Bi<sub>2</sub>MnP<sub>2</sub>I<sub>2</sub> (R-3m) by rev-vdW-DF2 → formation energy per atom -0.2 eV per atom
Sn<sub>2</sub>Si<sub>3</sub>Ge<sub>5</sub> (Imm2) by LAK → formation energy per atom 0.1 eV per atom
RuPdZnPb (P4mm) by DFT (PBEsol) → formation energy per atom 0.0 eV per atom
BiSbSeTe<sub>2</sub> (Pm) by DFT (PBE) → formation energy per atom -0.2 eV per atom